PBE0-D3(BJ) gives gaseous Ag(C5Me5) a shortest Ag-C bond in the coordination sphere of the central atom of 2.176 Å, a largest Ag-C separation between central Ag and a ligand C of 3.453 Å, a central Ag atomic charge from intrinsic atomic orbitals of 0.38 e and a QTAIM charge on the central Ag of 0.28 e.